{"formula": "RuMo3N4", "sg": "P-6m2", "case": "Mo-site Mn (site 4 of 4), 16.7% Mn doping", "xc": "PBEsol", "length of lattice vector a [Å]": 2.829, "c [Å]": 22.13, "mean dopant-site bond length (CN = 6) [Å]": 2.084, "change in cell volume per atom [%]": -1.912}
{"formula": "Cu2AgLaF8", "sg": "C2", "case": "Cu-site Au (site 2 of 2), site fraction 1/4", "xc": "PBEsol", "remark": "doubtful", "length of lattice vector a [Å]": 8.054, "unit-cell edge length b [Å]": 10.19, "c [Å]": 5.688, "mean dopant-site bond length (CN = 4) [Å]": 2.083}
{"formula": "Ga2Ta3N", "sg": "P4132", "case": "N-site P, 25% P doping", "xc": "r2SCAN", "length of lattice vector a [Å]": 7.087, "mean dopant-site bond length (CN = 6) [Å]": 2.389, "change in cell volume per atom [%]": 4.673}
{"formula": "Si2GeSn", "sg": "Pmm2", "case": "Si-site B (next to 2 Ge and 2 Si), 6.25% B-doped, +1.5% (001) epitaxial strain ({001} in tetragonal indexing)", "xc": "PBEsol", "length of lattice vector a [Å]": 4.117, "unit-cell edge length b [Å]": 4.142, "c [Å]": 5.630, "mean dopant-site bond length (CN = 4) [Å]": 2.144, "change in cell volume per atom [%]": -1.380}